Calculated properties

Task: estimate the r2SCAN, static, by perturbation theory result for TlSr(CO3)F (P-6m2, No. 187).
Answer: static Kurtz–Perry effective NLO coefficient dKP 1.67 pm/V and maximum static SHG coefficient for parallel polarizations 2.42 pm/V

Q: What does DD-r2SCANH give for CaMgTi2O6 (P42mc, No. 105)?
A: The computed band-gap energy is 4.7 eV.